[PBE] CaPt₃ [#221]: volume per atom = 17.2 Å3/atom
[r2SCAN] AlB2P3O12 [C2] (remark: without LO-TO splitting): top zone-centre optical mode = 1265 cm^-1
[PBEsol] CaZnB₂ [#160]: logarithmic average phonon frequency ω_log = 25.2 meV, defect-free London length λ_L = 90 nm, clean-limit coherence length = 142 nm, superconducting gap anisotropy on the Fermi surface = 431 %, electron–phonon coupling constant times mean square phonon energy = 988 meV²
[r2SCAN+rVV10] tungsten trisulfide [#11]: ρ_calc = 5.91 g/cc, decomposition energy (negative if stable) = 277 meV atom⁻¹, cohesive energy = 4.82 eV atom⁻¹, DOS at the Fermi level = 0.15 per eV per atom
[r2SCAN+rVV10] NaLiF2 [R3m]: volume per atom = 11.4 Å3/atom
[r2SCAN] LaYSi2H2 [Amm2]: heat of formation = -0.79 eV atom⁻¹
[r2SCAN] SrGaSn [#186]: room-temperature resistivity = 43.0 μΩ·cm
[r2SCAN+rVV10] Na₃Pb₂Cl₇ [#8]: magnetic moment = 0.00 Bohr magnetons per atom